| Compound | Space group | System | Method | Result |
|---|---|---|---|---|
| AgSn2 | #191 | at 4 GPa | AM05 | density of states within about 0.2 eV of the Fermi level 0.407 states/eV per atom |
| rock salt TaC | - | - | PBE | density of states within about 0.2 eV of the Fermi level 0.322 states/eV per atom; mean Fermi velocity 9.456 10⁵ m/s |
| Co5Ag2Cu | #156 | - | LDA | density of states within about 0.2 eV of the Fermi level 0.906 states/eV per atom; spin polarisation near the Fermi level -59.77 %; largest spin moment on one atom 1.622 μB |
| Ga3AsSb2 | P3m1 | +2% biaxial strain in the (0001) plane | MS2 | density of states within about 0.2 eV of the Fermi level 0.028 states/eV per atom |